DFT results

According to a mean-field microkinetic model on RPBE//rev-vdW-DF2 (worse than guessing on published processes), thermal ALD of CoAl on Al/Co-terminated CoAl(110) from Co(CH2CHCH2)(CO)3, then AlH(CH3)2 (doses: 10 Pa for 2 s then 100 Pa for 10 s, with 5 s purges) (remark: this model missed its lab check; growth from the precursor alone may be false; the model has no sink for the precursor's carbon, so any that stays limits growth; no growth of CoAl, with solid C favoured; that may be false, as this functional puts deposition too far uphill; the co-reactant alone keeps depositing its own metal; not yet steady) has a net growth per cycle (GPC) of Al at 300 °C of 0.63 atoms/nm² and a net growth per cycle (GPC) of Co at 300 °C of 0.00 atoms/nm².

At the a mean-field microkinetic model on rev-vdW-DF2 (worse than guessing on published processes) level, thermal atomic layer deposition of Al$_3$Sc on the Al/Sc-terminated Al$_3$Sc(111) surface using scandium acetylacetonate (Sc(acac)3) followed by Al(CH$_3$)$_3$ and then H$_2$ (doses: 10 Pa for 2 s then 100 Pa for 10 s then 100 Pa for 10 s, with 5 s purges, acac: acetylacetonate) (remark: this model missed its lab check; the model has no sink for the precursor's carbon, so any that stays limits growth; saturation is unsure, as dense layers rebuild the surface; the cycles deposit an excess of the co-reactant's metal, with solid C favoured; the co-reactant alone keeps depositing its own metal) shows a net growth per cycle (GPC) of Al at 400 °C of 3.1 atoms/nm² and a net growth per cycle (GPC) of Sc at 400 °C of 0.0084 atoms/nm².

According to a mean-field microkinetic model on RPBE//rev-vdW-DF2 (worse than guessing on published processes), thermal ALD of Al3Ta on Al-terminated Al3Ta(110) from TaCp(CO)4, then Al(CH3)2Cl, then H2 (doses: 10 Pa for 2 s then 100 Pa for 10 s then 100 Pa for 10 s, with 5 s purges) (remark: this model missed its lab check; the model has no sink for the precursor's carbon, so any that stays limits growth; no growth of Al3Ta; that may be false, as this functional puts deposition too far uphill; the co-reactant alone keeps depositing its own metal; not yet steady) has a net growth per cycle (GPC) of Al at 300 °C of 0.67 atoms/nm² and a net growth per cycle (GPC) of Ta at 300 °C of 0.00 atoms/nm².

At the a mean-field microkinetic model on RPBE//rev-vdW-DF2 (worse than guessing on published processes) level, thermal ALD of RuAl on Al-terminated RuAl(100) from RuO4, then Al(CH3)2Cl, then H2 (doses: 10 Pa for 2 s then 100 Pa for 10 s then 100 Pa for 10 s, with 5 s purges) (remark: this model missed its lab check; saturation is unsure, as dense layers rebuild the surface; no growth of RuAl, with solid Al2O3 favoured; that may be false, as this functional puts deposition too far uphill; the co-reactant alone keeps depositing its own metal) shows a net growth per cycle (GPC) of Al at 400 °C of 0.00 atoms/nm² and a net growth per cycle (GPC) of Ru at 400 °C of 0.00 atoms/nm².